Simulation summary

At the RPBE//rev-vdW-DF2 level, (CH3)3CNH2 adsorbed on Ru(0001) precovered with 0.6 cymene per nm² (1.59 nm² cell, cymene: p-cymene) (remark: the same calculation in rev-vdW-DF2 missed its lab check on clean surfaces) shows an adsorption energy (negative if bound) of -0.09 eV.

At the HSE06-D3(BJ)//r2SCAN+rVV10 with a ωB97M-V cluster correction level, the reaction O-Sn(OMe)3* + NH3 → O-Sn(NH2)(OMe)2* + MeOH (co-reactant's ligand exchange; following O-H* + Sn(OMe)4 → O-Sn(OMe)3* + MeOH; the grafted Sn is bonded to one O and one OH of the surface) on hydroxylated α-cristobalite SiO2(101) (single silanols, 4.9 OH/nm²) (1.63 nm² supercell) (remark: r2SCAN+rVV10 missed its lab check on barriers) shows an activation barrier (from the adsorbed state) of 0.79 eV, a transition-state energy (relative to the separated reactants) of -0.33 eV, a reverse barrier (from the adsorbed products) of 0.13 eV and an overall barrier (largest rise from any state to a later one, desorption included) of 1.55 eV.

According to r2SCAN+rVV10, the etch step SOCl2(g) → 2 Cl (each on 1 In) + SO (on 1 In and 1 P) (SOCl2 breaking its S-Cl bond) on InP(110) at zero adsorbate coverage (1.47 nm² surface cell) has a Cl-S distance at the transition state (a bond that the reaction breaks) of 2.26 Å and a lower bound on the transition state's imaginary frequency of 85 cm-1.

At the r²SCAN level, Ca on Al's site next to interstitial H in wurtzite AlN [P63mc] (charge +1, C1 symmetry, local vibrational mode: the 3rd highest of 3, a bend or wag of H across its bond to N) shows a harmonic wavenumber of 1006 cm-1.

At the transition-state theory on RPBE//r2SCAN+rVV10 level, the etch step *NbCl3 + *Cl → NbCl4(g) (the Nb is an adatom, and takes Cl from the terrace) on Nb(110) with 3.3 Cl per nm² on its terrace (1.23 nm² cell) (remark: not checked against measurements; a higher saddle may lie on the way; the products lie above the transition state; the saddle may be that of another motion) shows a log10 of the rate constant of crossing the barrier in s⁻¹ (25 °C) of 7.3, a log10 of the rate constant of crossing the barrier in s⁻¹ (250 °C) of 9.7 and a log10 of the rate constant of crossing the barrier in s⁻¹ (600 °C) of 11.0.

According to HSE06, N on O's site near the interface of SiO2 on the polar faces of GaN (6.0 Å into the amorphous SiO2 from interface 2, the N face, (000-1), of GaN against SiO2, at a site bonded to 2 Si) (remark: one site in one model; a lower electronic state wasn't relaxed; includes a wider rearrangement of the stack; not converged with the cell's size; this method missed its lab check) has a vertical level above valence band of GaN (charge +3 to +2) of 2.35 eV, a relaxation energy after the vertical transition (charge +3 to +2) of 1.58 eV and a mass-weighted displacement ΔQ between the charge states (+3/+2) of 1.9 amu^½ Å.

At the HSE06 on r2SCAN geometries level, an O atom (bonded to 3 Ga; 3.44 Å from the defect) (the lower in coupling of 2 such) at an O vacancy (charge +2; the missing O was bonded to 3 Ga; nearest metals Ga at 2.1 Å, Ga at 2.2 Å, Ga at 3.0 Å, Ga at 3.1 Å and Ga at 3.3 Å) in amorphous Ga2O3 (remark: such values missed their lab check; a learned potential made the glass) shows a quadrupole coupling C_Q of ¹⁷O of 5.28 MHz.

According to r²SCAN, the W_Hf–Lu_Hf complex in monoclinic HfO2 (charge +1, atom: W with 7 O at 1.86 to 2.21 Å, part of the defect) has a Bader charge of W (ground state) of 3.06 e.

At the r²SCAN level, an O atom (bonded to 1 In and 2 Ga; 2.83 Å from the defect) at an O vacancy (charge 0; the missing O was bonded to 1 In, 1 Ga and 1 Zn; nearest metals Zn at 1.6 Å, Ga at 1.6 Å, In at 2.2 Å, Ga at 3.2 Å and Ga at 3.7 Å) in amorphous phase of In-Ga-Zn-O with 3:2:1 cation stoichiometry (remark: such values missed their lab check; a learned potential made the glass) shows a quadrupole coupling C_Q of ¹⁷O of 5.67 MHz and a field-gradient asymmetry η of 0.32.

According to binary-encounter-Bethe (BEB) theory on G0W0 levels//ωB97X-D3(BJ), gaseous HfCpCl2 (name: dichloro(cyclopentadienyl)hafnium) (remark: not checked against measurements) has a total electron-impact ionization cross section at 8 eV of 0.227 Å², a total electron-impact ionization cross section at 10 eV of 0.623 Å², a total electron-impact ionization cross section at 12 eV of 1.62 Å², a total electron-impact ionization cross section at 15 eV of 4.69 Å², a total electron-impact ionization cross section at 20 eV of 10.0 Å² and a total electron-impact ionization cross section at 30 eV of 17.1 Å².

At the HSE06 ΔSCF level, an O atom (bonded to 1 S at 1.61 Å, 1 Al at 1.93 Å and 1 In at 2.35 Å; bonded to the added S; 1.8 Å into the amorphous In3GaZn2O8 from the interface) at an O vacancy with added S (charge +6; 1.1 Å into the amorphous In3GaZn2O8 from the interface) in a stack of all-amorphous Al2O3-on-In3GaZn2O8 stack (remark: atoms' shifts narrowly missed their lab check; one small model of the interface; includes a wider rearrangement of the stack; an unsure alignment; atoms move off their sites; the passivant doesn't stay bonded at the defect) shows a core-level O 1s binding-energy shift (relative to the same atom without the defect) of 4.98 eV.

According to harmonic transition-state theory on RPBE//rev-vdW-DF2, adsorbed Co(CO)3(NO) splitting into adsorbed Co(CO)3 and adsorbed NO on the Si-terminated (111) facet of CoSi2, precovered with 2.7 N(CH3)2 nm⁻² (surface cell area 1.12 nm²) (remark: any barrier to entering the layer is left out; DFT didn't follow the whole path; may be too fast, as any rise to the separated fragments isn't counted) has a log10 of the reaction probability per collision from the gas (300 °C, if the layer doesn't block it) of -18.2.

According to harmonic transition-state theory on RPBE//rev-vdW-DF2, the reaction Al(iPr-amd)Cl* → AlCl* + iPr-amd* on Al-terminated NiAl(100) (iPr-amd: N,N'-diisopropylacetamidinate) (remark: DFT didn't follow the whole path) has a log10 of the forward rate constant in s⁻¹ (200 °C) of 3.8, a log10 of the forward rate constant in s⁻¹ (300 °C) of 5.5, a log10 of the forward rate constant in s⁻¹ (400 °C) of 6.6 and a log10 of the backward rate constant in s⁻¹ (300 °C, per site at unit coverages) of -5.1.

At the r²SCAN level, interstitial F in amorphous In-Zn oxide (In:Zn = 1:3) (remark: a learned potential made the glass; not checked against measurements; a lower hop is often missed; one hop doesn't show how mobile it is) shows a standard deviation over sites of the lowest single-hop barrier (charge -1, F moves to another place) of 0.36 eV.

According to r²SCAN, an In atom (bonded to 6 O; 2.63 Å from the defect) at interstitial H (charge +1; as a hydroxyl; nearest metals Ga at 2.3 Å, In at 2.6 Å, In at 2.8 Å, Ga at 3.1 Å and In at 3.2 Å) in amorphous phase of In-Ga-Zn-O with 2:1:1 cation stoichiometry (remark: not checked against measurements; a learned potential made the glass; includes a lasting rearrangement of the glass; without the cell's charged background, about 0.2 eV higher per unit of positive charge; with the core hole its sign may differ) has an initial-state In 1s binding-energy shift (relative to its element's mean in the defect-free film) of -0.08 eV and an initial-state In 1s binding-energy shift (relative to the same atom without the defect) of 0.19 eV.

At the GGA-PBEsol level, charge-compensated Sc-doped Hf0.75Zr0.25O2, space group Pbcn (No. 60), 12.5% cation-site doping, 3.12% of O sites vacant (zero external stress, random alloy modelled by one Hf21Zr7Sc4O62 SQS) (remark: not checked against measurements) shows an energy relative to the polar Pca21 phase of 91.9 meV per formula unit.

According to rev-vdW-DF2, atomic H on the Mo/Si-terminated tetragonal MoSi2(110) surface (hydrogen overlayer of 9.3 atoms/nm² (5 per cell), most loosely bound atom at its most stable binding site, others left adsorbed) (remark: metastable, as a structure with two adatoms bonded lies lower) has a height of H above the clean surface's top atoms of 1.19 Å, a distance from H to the nearest Si of 1.79 Å, a distance from H to the nearest Mo of 1.82 Å, a distance from H to the nearest H of 2.05 Å, a distance from H to the nearest other H of the layer of 2.05 Å and a Bader charge of H of -0.43 e.

According to TASK, an H interstitial defect near the HfO2–GaAs(110) interface (1.9 Å into the GaAs from interface 2, the lower (110) face of GaAs against HfO2, bonded to 1 As + 1 Ga at charge +1, bonded to 1 Ga at charge -1) (remark: one site in one model; one charge is only metastable; includes a wider rearrangement of the stack; not converged with the cell's size; the same calculation in HSE06 missed its lab check) has a transition level above valence band of GaAs (0/-1) of -0.17 eV.

According to optB88-vdW//rev-vdW-DF2, AlI3(ads) on (Al,Ir)-terminated IrAl(110) with preadsorbed Al (3.9 nm⁻²) (surface cell area 1.02 nm²) (remark: the same calculation in rev-vdW-DF2 missed its lab check on clean surfaces; it may split as it lands) has an adsorption energy (negative if bound) of -2.52 eV and a change in adsorption energy from the clean surface (positive if weaker) of 0.67 eV.

According to RPBE on rescaled r2SCAN geometries, a substrate-free layer, 1.1 nm thick, parallel to the (100) plane of Al2Au [Fm-3m] (7-layer slab, Al-terminated on both sides) has a density of states at the Fermi level of 0.396 states/(eV atom).

At the HSE06 on r2SCAN+rVV10 geometries level, Al/Ta co-doped orthorhombic Pbcn Hf0.5Zr0.5O2 with 6.25% Al and 6.25% Ta on the cation sites (ε_xx = ε_yy = 0% referred to the polar phase's (001) plane, this phase's own lowest-energy orientation, one SQS realization, Hf14Zr14Al2Ta2O64) (remark: not checked against measurements) shows a highest filled level relative to the polar Pca21 film's (aligned at the anions) of -0.24 eV and a lowest empty level relative to the polar Pca21 film's (aligned at the anions) of -0.02 eV.

At the r2SCAN on HSE06 geometries level, Zn on Ga's site next to a vacancy of As in zinc-blende GaAs [F-43m] (charge +1, spin 1/2, about Cs symmetry, nucleus: As with 4 Ga at 2.45 to 2.47 Å, 2.45 Å from the atom with the most spin) (remark: this charge is never the stable one; the isotropic part lacks core polarization; in a test radical the isotropic part was over 25% off the all-electron value) shows an isotropic ⁷⁵As hyperfine coupling a of 44.1 MHz and an axial ⁷⁵As hyperfine coupling b (A∥ = a + 2b) of 15.4 MHz.

At the r²SCAN level, rock salt Zn0.67Mg0.33O with Si on 2.08% of the cation sites and compensating vacancies on 2.08% of the cation sites (stress-free, one quasi-random Zn30Mg16SiO48 cell) (remark: the same calculation in r2SCAN+rVV10 missed its lab check) shows an energy relative to the wurtzite phase of 38.8 meV per formula unit.

At the HSE06-D3(BJ) on r2SCAN+rVV10 geometries level, 1L-PtSe2 on polar 1L-CuBiP2S6 (polar dipole away from PtSe2 → toward PtSe2, √3×√3 on 1×1 rotated 30°, polar layer strained) (remark: not checked against measurements; probably too large, from the D3 term) shows a change in energy of -4.49 meV/Å².